Computed values

compound	theory	r_Re–I (new bond in product 1) [Å]	Mayer bond order (MBO) of the newly formed Re–I bond in the first product	Hirshfeld atomic charge of rhenium in product 1 [e]	distance between the newly bonded Si and F atoms in the second product [Å]	Mayer's bond order for the new silicon-fluorine bond in the second-listed product	partial atomic charge of silicon in the second product (Hirshfeld method) [e]
the gas-phase ligand exchange ReF6 + SiH2I2 → ReF5I + SiH2FI	ωB97X-D3(BJ)	2.56	1.31	0.77	1.60	1.11	0.39